Computed values

amorphous HfO₂ surface bearing 6.7 OH groups per nm², tetrakis(dimethylamido)hafnium adsorbed on a full inhibitor layer of chlorotrimethylsilane (bound by SiMe3Cl + H* → SiC3H9* + HCl; 2.5 per nm²), surface cell area 1.19 nm²
functional: r2SCAN+rVV10
remark: not checked against measurements; one patch of a glass that a learned potential made
energy of molecular adsorption, with negative values meaning bound: -0.91 eV

the reaction RhF6(g) + B2H6(g) → Rh(s) + 2 BF3(g) + 3 H2(g)
functional: rev-vdW-DF2
remark: this method missed its lab check, putting depositions too far uphill
reaction energy (electronic): -13.55 eV
reaction free energy at 200 °C with each gas at 1 bar: -15.62 eV
reaction free energy at 300 °C with each gas at 1 bar: -15.99 eV
reaction free energy at 400 °C with each gas at 1 bar: -16.36 eV

interstitial O at the Σ5 (310)[001] symmetric tilt grain boundary in CsCl-type RhAl, one solute atom per 0.84 nm²
functional: r2SCAN meta-GGA
remark: not checked against measurements
Rice-Wang strengthening energy per solute atom (positive = strengthening, negative = embrittling), solute in its most stable site on either fracture surface: -0.91 eV
solute-induced change in work of separation, with the solute at its most stable site on either fracture surface: -0.17 J/m2
E(solute at its most stable site on either fracture surface) − E(solute on an interstitial site in bulk RhAl): -3.91 eV

NiSi₂, (553) face, fluorite structure, unreconstructed, terrace ending in a whole Si-Ni-Si layer, vicinal to (111), second lowest-energy edge termination in PBEsol at midway chemical potentials, whose least coordinated atom is Ni with 4 neighbours, with 1 fewer Si atom per period than the crystal and its terraces would have
functional: r2SCAN+rVV10 on rescaled PBEsol geometries
remark: not checked against measurements
WF: 4.76 eV

second transition state in the aqueous cleavage of the Si-H bond of Si(SiH3)(NH2)(OH)-H (a cluster model of silicon with nitrogen) by water, 3 further explicit waters, in pure water, associative path; at this point: Si-H breaks and 2 H transfers
functional: ωB97M-V/SMD//B3LYP-D4
Si(central)–H(leaving) Wiberg index: 0.21
IAO-derived charge of the silicon center: 1.40 e
IAO charge on the leaving H: -0.25 e

gas-phase dissociative ionization e⁻ + HfCp(NMe2)3 → HfCp(NMe2)2⁺ + NMe2 + 2 e⁻
functional: PBE0-D3(BJ)//ωB97X-D3(BJ)
remark: not checked against measurements
E_th (thermochemical, 0 K): 8.95 eV

gaseous Hf(OMe)4, name: tetramethoxohafnium
functional: ωB97M-V//ωB97X-D3(BJ)
remark: not checked against measurements
vertical ionization energy: 9.69 eV
ionization energy (adiabatic): 9.12 eV

the gas-phase ion-pair formation e⁻ + AlCl2(OEt) → AlCl(OEt)⁺ + Cl⁻ + e⁻
functional: PBE0-D3(BJ)//ωB97X-D3(BJ)
remark: not checked against measurements
E_th (thermochemical, 0 K): 8.61 eV